DFT results

DFT-LDA run on Rh3Cu2In (space group P4/mmm) (remark: doubtful: it includes the strain energy of another functional's geometry) finished: formation enthalpy = 0.01 eV/atom
HSE06 hybrid DFT run on Ta5V (space group P4/mmm), +3% uniaxial strain along [110] finished: frequency of the lowest Γ-point optical mode (negative values denote imaginary frequencies) = 37.57 cm-1
Stillinger-Weber (force field) run on Zn2Hg2SSe3 (space group P3m1) (remark: without LO-TO splitting) finished: highest optical phonon frequency at Γ = 406 cm-1
r2SCAN meta-GGA run on Cd3Zn2STe4 (space group Cm), -3.6% biaxial strain in the (010) plane, other dimensions held finished: calculated smallest direct gap = 1.486 eV
HSE06 hybrid DFT run on Nb5Ag (space group Cmmm), -1.5% uniaxial strain along [100] finished: frequency of the lowest Γ-point optical mode (negative values denote imaginary frequencies) = 99.41 cm-1
DFT-LDA run on Ta4AuSiC2 (space group P-6m2) finished: calculated VBM–CBM gap = 0.00 eV
r2SCAN meta-GGA run on Sr2Ga2Al2TeS7 (space group Cm), -2.4% uniaxial strain along [100] finished: static k value = 9.1
PET-MAD-S 1.6 (machine-learned potential) run on PdSn (space group Pnma) (remark: without LO-TO splitting) finished: highest optical phonon frequency at Γ = 180 cm-1
MACE-MPA-0 (machine-learned potential) run on Na2AgAuS2 (space group P-6m2) (remark: without LO-TO splitting) finished: highest optical phonon frequency at Γ = 202 cm-1
r²SCAN+rVV10 run on Sn2Pb3Se2Te3 (space group R3m) finished: average electron effective mass = 0.13 m₀
DFT (PBEsol) run on rutile iridium(IV) oxide, -1.5% uniaxial strain along [001] finished: DOS near EF (about ±0.2 eV) = 0.468 states/eV per atom, polarization-averaged intraband plasma energy = 3.957 eV, intraband plasma frequency ωp (E ∥ ab) = 4.307 eV, ħω_p,c = 3.144 eV, mean ρ0 × λ over crystal directions = 11.85 10⁻¹⁶ Ω m², ρ0λ within the basal plane = 10.44 10⁻¹⁶ Ω m²
PET-OMat-S (machine-learned potential) run on Fe2NiRu5 (space group I4/mmm) finished: frequency of the lowest Γ-point optical mode (negative values denote imaginary frequencies) = 119.4 cm-1